beta-Si3N4, C(Si)–H(i) pair, net magnetization 0 μB (q = -1), 1 μB (q = -2) | DFT (r2SCAN) (remark: it has rearranged away from the named sites; one charge is never the lowest (negative U); this method missed its lab check) | (2−/1−) level relative to the valence band maximum: 4.11 eV | (2−/1−) level's depth below the conduction band minimum: 0.88 eV